| formula | case | method | remark | result |
|---|---|---|---|---|
| initially bare Cu(111), then modified (added F: 1.5 per nm²) | recoil ejection of F from the surface, kick along the outward normal to the F atom, which has 3 F-Cu bonds to the surface and is outermost, 0.66 nm² cell at 0 K, one trajectory after a recoil of 4.365 eV | r²SCAN molecular dynamics | may be off, as the trajectory didn't conserve energy well; the fragment may still share charge with the slab where its flight was stopped | restoring force on the fluorine atom at t = 8.25 fs 2.03 eV/Å; restoring force on the fluorine atom at t = 17.72 fs 2.00 eV/Å; restoring force on the fluorine atom at t = 27.1 fs 1.42 eV/Å; restoring force on the fluorine atom at t = 40.57 fs 0.60 eV/Å |
| clean W(110) + 10.6 F/nm² | recoil ejection of F from the surface, kick along the outward normal to the F atom, which has 2 F-W bonds to the surface and is outermost, 0.85 nm² cell at 0 K, one trajectory after a recoil of 5.636 eV | r²SCAN molecular dynamics | - | restoring force on the fluorine atom at t = 7.4 fs 3.35 eV/Å; restoring force on the fluorine atom at t = 16.26 fs 2.73 eV/Å; restoring force on the fluorine atom at t = 25.55 fs 1.81 eV/Å; restoring force on the fluorine atom at t = 39.61 fs 0.74 eV/Å; restoring force on the fluorine atom at t = 56.31 fs 0.20 eV/Å |
| Si(100)-(2×1), with one Cl on each dimer atom, then modified (Cl replaced by F: 5.1 per nm²) | recoil ejection of F from the surface, kick along the outward normal to the F atom, which has 1 F-Si bond to the surface and lies 0.42 Å below the highest atom, 1.18 nm² cell at 0 K, one trajectory after a recoil of 6.879 eV | r²SCAN molecular dynamics | - | restoring force on the fluorine atom at t = 6.75 fs 4.08 eV/Å; restoring force on the fluorine atom at t = 14.92 fs 3.14 eV/Å; restoring force on the fluorine atom at t = 25.41 fs 1.96 eV/Å; restoring force on the fluorine atom at t = 36.51 fs 1.18 eV/Å; restoring force on the fluorine atom at t = 52.93 fs 0.43 eV/Å |
| clean TiN(100) surface after addition of 5.6 F/nm² | recoil ejection of F from the surface, kick along the outward normal to the F atom, which has 1 F-Ti bond to the surface and is outermost, 0.71 nm² cell at 0 K, one trajectory after a recoil of 6.625 eV | r²SCAN molecular dynamics | the fragment may still share charge with the slab where its flight was stopped | restoring force on the fluorine atom at t = 6.85 fs 3.60 eV/Å; restoring force on the fluorine atom at t = 14.96 fs 2.66 eV/Å; restoring force on the fluorine atom at t = 23.1 fs 1.90 eV/Å; restoring force on the fluorine atom at t = 34.72 fs 0.80 eV/Å; restoring force on the fluorine atom at t = 47.89 fs 0.37 eV/Å |
| Si0.5Ge0.5(100)-(2×1), with one H on each dimer atom, then modified (H replaced by F: 0.8 per nm²) | recoil ejection of F from the surface, kick along the outward normal to the F atom, which has 1 F-Si bond to the surface and lies 0.06 Å below the highest atom, 1.22 nm² cell at 0 K, one trajectory after a recoil of 6.773 eV | r²SCAN molecular dynamics | - | restoring force on the fluorine atom at t = 6.77 fs 3.82 eV/Å; restoring force on the fluorine atom at t = 14.83 fs 2.91 eV/Å; restoring force on the fluorine atom at t = 23.83 fs 2.11 eV/Å; restoring force on the fluorine atom at t = 35.83 fs 1.12 eV/Å; restoring force on the fluorine atom at t = 49.33 fs 0.51 eV/Å; restoring force on the fluorine atom at t = 64.33 fs 0.19 eV/Å |